| Formula | Symmetry | Theory | Shear modulus [GPa] | Young modulus [GPa] |
|---|---|---|---|---|
| PrScS3 | Pnma, no. 62 | r2SCAN+rVV10 | 40 | 104 |
| Fe5B6 | Cmmm, no. 65 | DFT-r2SCAN | 163 | 399 |